Simulation summary

[PET-OMat-S (machine-learned potential)] Be3Hg5S6Se2 (P3m1, #156): lowest optical-branch frequency at the BZ center (negative for an imaginary mode) = 12.57 cm-1
[r2SCAN meta-GGA] Rb2BiSbO4 (C2), -1.5% uniaxial strain along [100]: lowest optical-branch frequency at the BZ center (negative for an imaginary mode) = 56.48 cm-1, average high-frequency dielectric constant = 3.580, static refractive index n(0) averaged over directions = 1.892
[PET-MAD-S 1.6+D3(BJ) (machine-learned potential)] ordered Cd0.125Zn0.875Te (P3m1, #156): lowest optical-branch frequency at the BZ center (negative for an imaginary mode) = 18.62 cm-1, mean phonon thermal conductivity κ_ph at a temperature of 300 K = 8.872 W/mK, κ_L (⊥ c, 300 K) = 10.07 W/mK, c-axis phonon thermal conductivity κ_ph at T = 300 K = 6.473 W/mK, mean phonon thermal conductivity κ_ph at 300 K, excluding phonon-isotope scattering = 9.183 W/mK
[DFT (PBEsol)] Hf2RuRh (Fm-3m, #225): lowest optical-branch frequency at the BZ center (negative for an imaginary mode) = 147.8 cm-1
[HSE06 hybrid DFT] BeCdSi2As4 (I-4), -0.75% uniaxial strain along [001]: lowest optical-branch frequency at the BZ center (negative for an imaginary mode) = 79.02 cm-1
[DFT (PBEsol)] famatinite Cu3SbS4 (I-42m, #121), +2.4% biaxial strain in the (100) plane, other dimensions held: lowest optical-branch frequency at the BZ center (negative for an imaginary mode) = 80.03 cm-1
[rev-vdW-DF2] trigonal elemental selenium: lowest optical-branch frequency at the BZ center (negative for an imaginary mode) = 122.1 cm-1, mean phonon thermal conductivity κ_ph at a temperature of 300 K = 2.649 W/mK, κ_L (⊥ c, 300 K) = 1.539 W/mK, c-axis phonon thermal conductivity κ_ph at T = 300 K = 4.870 W/mK, mean phonon thermal conductivity κ_ph at 300 K, excluding phonon-isotope scattering = 2.702 W/mK [expt.: thermal conductivity = 0.02 W/(cm K) (hexagonal, 300 K), thermal conductivity = 1.31 W/(m K) (gray, in the basal plane, 300 K), thermal conductivity = 4.52 W/(m K) (gray (trigonal), along c, 298 K)]
[DFT (PBEsol)] argyrodite Li6PO5Cl: lowest optical-branch frequency at the BZ center (negative for an imaginary mode) = -101.3 cm-1